First-principles data

At the DFT (LDA) level, C₃Hf₂Si₃Sn₂ (R3m) shows a density of states within about 0.2 eV of the Fermi level of 0.320 states/eV per atom.
At the DFT (LDA) level, 1T-PtSe₂ ((0001) biaxial strain, ε = +1%) shows a density of states within about 0.2 eV of the Fermi level of 0.251 states/eV per atom and a mean Fermi velocity of 4.916 10⁵ m/s.
At the DFT (r2SCAN) level, B2 AlCo (Pm3̄m) ((110) biaxial strain, ε = +0.5%) shows a density of states within about 0.2 eV of the Fermi level of 0.364 states/eV per atom, a mean Fermi velocity of 3.216 10⁵ m/s, an energy relative to the unstrained cell of 0.771 meV/atom and a mean in-plane stress, positive in tension of 2.184 GPa.
At the DFT-PBE level, AuCdCuLa (F4̄3m) shows a density of states within about 0.2 eV of the Fermi level of 0.883 states/eV per atom and a mean Fermi velocity of 4.515 10⁵ m/s.
According to DFT-PBEsol, AuFeV₂ (P4/mmm) (P = 16 GPa) has a density of states within about 0.2 eV of the Fermi level of 1.310 states/eV per atom, a mean Fermi velocity of 2.635 10⁵ m/s, a spin polarisation near the Fermi level of 9.32 % and a largest spin moment on one atom of 0.772 μB.
According to optB88-vdW, CoNiAl2 (P21) (at 9 GPa) has a density of states within about 0.2 eV of the Fermi level of 0.716 states/eV per atom.
At the DFT-PBE level, AgNaSc₂Se₂Te₂ (P4/mmm) (shear strain of +3.6% between the [110] and [001] directions) shows a density of states within about 0.2 eV of the Fermi level of 0.264 states/eV per atom, an energy relative to the unstrained cell of 1.892 meV/atom and a shear stress of 0.695 GPa.
According to DFT-PBE, Al₂AsGa₃Sb₄ (R3m) (remark: doubtful) has a density of states within about 0.2 eV of the Fermi level of 0.029 states/eV per atom.
At the DFT-PBE level, η2-AlCu shows a density of states within about 0.2 eV of the Fermi level of 0.215 states/eV per atom.
According to DFT-PBEsol, CMo (P6₃/mmc) (P = 10 GPa) has a density of states within about 0.2 eV of the Fermi level of 0.369 states/eV per atom.
At the DFT (r2SCAN) level, Cu (I4/mmm) shows a density of states within about 0.2 eV of the Fermi level of 0.293 states/eV per atom and a mean Fermi velocity of 11.39 10⁵ m/s.
At the DFT-PBE level, La₂O₆ScTi (P4/mmm) (P = 3 GPa) shows a density of states within about 0.2 eV of the Fermi level of 0.482 states/eV per atom and a spin polarisation near the Fermi level of 15.46 %.
At the revPBE level, Al₂Ga (I4/mmm) (P = 7.5 GPa) shows a density of states within about 0.2 eV of the Fermi level of 0.382 states/eV per atom.
At the DFT-PBEsol level, CuO₂Sc (P4/mmm) shows a density of states within about 0.2 eV of the Fermi level of 0.287 states/eV per atom and a mean Fermi velocity of 5.313 10⁵ m/s.
According to PBE+D3(BJ), InBi (P4/nmm) (-2.4% uniaxial strain along [001]) (remark: doubtful) has a density of states within about 0.2 eV of the Fermi level of 0.344 states/eV per atom.
According to DFT-PBEsol, Cl₃Fe₂P₃Sb₂ (Pmm2) has a density of states within about 0.2 eV of the Fermi level of 0.602 states/eV per atom, a spin polarisation near the Fermi level of -33.18 % and a largest spin moment on one atom of 2.795 μB.
At the LDA (VWN) level, ZrTiSe4 (P-3m1) shows a density of states within about 0.2 eV of the Fermi level of 0.245 states/eV per atom.
According to DFT-PBEsol, GeSi₄Sn₃ (P2) (+3% uniaxial deformation along [010]) has a density of states within about 0.2 eV of the Fermi level of 0.054 states/eV per atom, an energy relative to the unstrained cell of 5.449 meV/atom and a uniaxial stress, positive in tension of 2.375 GPa.
According to DFT-PBE, BrCl₅K₂Os (I4mm) (ε_biax = +3% in the (001) plane, all other strains zero) has a density of states within about 0.2 eV of the Fermi level of 0.666 states/eV per atom, a spin polarisation near the Fermi level of -99.99 %, a largest spin moment on one atom of 1.463 μB, an energy relative to the unstrained cell of 3.411 meV/atom and a mean in-plane stress, positive in tension of 0.675 GPa.
According to DFT (LDA), AuY (Pm3̄m) (at the lattice parameters of YCu) has a density of states within about 0.2 eV of the Fermi level of 0.634 states/eV per atom and a mean Fermi velocity of 6.271 10⁵ m/s.
At the r2SCAN+rVV10 level, HfSeTe (P3̄m1) (at the lattice parameters of MoSeTe) shows a density of states within about 0.2 eV of the Fermi level of 0.726 states/eV per atom.
At the LAK level, Ru2Cu3 (R-3m) (-1.5% biaxial strain in the (0001) plane, other dimensions held) shows a density of states within about 0.2 eV of the Fermi level of 0.722 states/eV per atom.
According to r2SCAN+rVV10, TiPtS2Se2 (C2/m) (remark: doubtful) has a density of states within about 0.2 eV of the Fermi level of 0.090 states/eV per atom.
According to DFT-PBE, CaCo₂O₄Sr (I4/mmm) has a density of states within about 0.2 eV of the Fermi level of 0.676 states/eV per atom, a spin polarisation near the Fermi level of -74.76 % and a largest spin moment on one atom of 1.769 μB.